Simulation summary

Calculations on TiMoNiCo$_5$ (Pmm2, no. 25) with r²SCAN (remark: doubtful) yield a volume per atom of 11.6 Å³/atom.
Calculations on Si$_3$Ge$_7$ (I$\bar{4}$m2, no. 119) with Tersoff (force field) yield a volume per atom of 21.8 Å³/atom.